First-principles data

crystal & case & theory & remark & total intrinsic atomic orbital charge on the outer waters [e] \\
\hline
[NiCl$_3$(H$_2$O)$_3$] in water & octahedral, doublet & ωB97M-V/SMD//B3LYP-D4 with 12 explicit outer waters & spin-contaminated & 0.25 \\
aqueous [MoO2Cl2(OH)(H2O)]⁻ & octahedral, singlet & ωB97M-V/SMD//B3LYP-D4 with 12 explicit outer waters & - & -0.05 \\
aqueous [Co(C2H4NO2)(H2O)4]⁺ & octahedral, quartet, ligand bound by 1 O on N and 1 carbonyl O, protonated at amide N; ligand, in any protonation state: acetohydroxamate & ωB97M-V/SMD//B3LYP-D4 with 12 explicit outer waters & - & 0.19 \\
[Ce(SO$_4$)$_2$(OH)(H$_2$O)$_3$]⁻(aq) & dodecahedral, singlet, ligand bound by 4 sulfuryl O; ligand, in any protonation state: sulfate & ωB97M-V/SMD//B3LYP-D4 with 12 explicit outer waters & - & 0.06 \\
[CdCl$_4$]²⁻(aq) & tetrahedral, singlet & ωB97M-V/SMD//B3LYP-D4 with 12 explicit outer waters & - & -0.46 \\
[TiO(H$_3$SiO$_4$)(OH)$_2$]⁻(aq) & tetrahedral, singlet, ligand bound by 1 O, protonated at O ×3; ligand, in any protonation state: silicate & ωB97M-V/SMD//B3LYP-D4 with 12 explicit outer waters & - & -0.12 \\
[Zn(C$_3$H$_5$O$_3$)(H$_2$O)$_5$]+ in water & octahedral, singlet, ligand bound by 1 carboxyl O, protonated at alcohol O; ligand, in any protonation state: L-lactate & ωB97M-V/SMD//B3LYP-D4 with 12 explicit outer waters & - & 0.33 \\
[Ce(HO$_2$)(H$_2$O)$_7$]3+ cation in aqueous media & capped square antiprismatic, singlet, ligand bound by 1 O and 1 OH, protonated at coordinated O; ligand, in any protonation state: peroxide & ωB97M-V/SMD//B3LYP-D4 with 12 explicit outer waters & - & 0.88 \\
[Ni(NO$_3$)(H$_2$O)$_5$]+ in water & octahedral, triplet, ligand bound by 1 O; ligand, in any protonation state: nitrate & ωB97M-V/SMD//B3LYP-D4 with 12 explicit outer waters & - & 0.40 \\
[In(HO$_2$)(H$_2$O)$_5$]²⁺(aq) & octahedral, singlet, ligand bound by 1 O, protonated at O; ligand, in any protonation state: peroxide & ωB97M-V/SMD//B3LYP-D4 with 12 explicit outer waters & - & 0.69 \\
[Ga(C$_4$H$_5$NO$_2$)(OH)(H$_2$O)$_4$]²⁺(aq) & octahedral, singlet, ligand bound by 1 carbonyl O, protonated at amide N; ligand, in any protonation state: succinimidate & ωB97M-V/SMD//B3LYP-D4 with 12 explicit outer waters & - & 0.64 \\
[Co(C$_6$H$_4$O$_2$)(H$_2$O)$_4$] in water & octahedral, quartet, ligand bound by 2 phenolic O; ligand, in any protonation state: catecholate & ωB97M-V/SMD//B3LYP-D4 with 12 explicit outer waters & - & 0.08 \\
[CrCl$_2$(H$_2$O)$_3$] in water & square pyramidal, quintet & ωB97M-V/SMD//B3LYP-D4 with 12 explicit outer waters & - & 0.19 \\
aqueous [Ti(C6H5O7)(OH)3]²⁻ & octahedral, singlet, ligand bound by 1 alcohol O and 2 carboxyl O, protonated at carboxyl O; ligand, in any protonation state: citrate & ωB97M-V/SMD//B3LYP-D4 with 12 explicit outer waters & - & -0.51 \\
[TeCl$_3$(OH)(H$_2$O)] in water & square pyramidal, singlet & ωB97M-V/SMD//B3LYP-D4 with 12 explicit outer waters & - & 0.23 \\
[MoO$_2$(H$_3$SiO$_4$)$_2$(OH)]⁻(aq) & trigonal bipyramidal, singlet, ligand bound by 2 O, protonated at O ×6; ligand, in any protonation state: silicate & ωB97M-V/SMD//B3LYP-D4 with 12 explicit outer waters & - & 0.06 \\